Simulation summary

## Ba3ReO6 in I4/m
DFT-PBEsol results
density of states within about 0.4 eV of the Fermi level: 0.484 states/eV per atom
spin polarisation near the Fermi level: 20.42 %
largest spin moment on one atom: 0.231 μB